ordered Ge$_{0.25}$Si$_{0.75}$ in R3m by r2SCAN -> calculated lowest direct bandgap 1.451 eV
Nb$_{2}$MoZn in P4/mmm by r2SCAN -> density of states N(E) averaged over approximately E$_{F}$ ± 0.2 eV 0.460 states/eV per atom, Drude plasma energy ħω_p averaged over directions 4.145 eV, unscreened plasma energy in the basal plane 4.308 eV, free-carrier plasma energy in the c direction 3.797 eV, direction-averaged resistivity scaling figure of merit (ρ$_{0λ}$) 16.12 10⁻¹⁶ Ω m², ρλ figure of merit for basal-plane transport 15.00 10⁻¹⁶ Ω m²
Ga2NAs in P3m1, -1% biaxial strain in the (0001) plane by r2SCAN -> lattice strain perpendicular to the (0001) planes 0.473 %
TiV$_{2}$Rh$_{9}$ in P$\bar{3}$m1 by r2SCAN -> volume 14 A^3/atom